Simulation summary

| Crystal | Functional | Remark | Shortest bond from adsorbate Ta to surface Ta [Å] | Closest Ta(ads)–Al(surf) contact [Å] | Closest F(ads)–Al(surf) contact [Å] | Ta–C bond distance in the adsorbate [Å] | r_max(C–H), adsorbate-internal bonds [Å] | r_max(Ta–F), adsorbate-internal bonds [Å] |
|---|---|---|---|---|---|---|---|---|
| Ta(CH3)F4(ads) on Al3Ta(110) with Al termination | rev-vdW-DF2 | some starts fell apart, so it may be short-lived | 2.75 | 3.00 | 1.80 | 2.19 | 1.11 | 2.20 |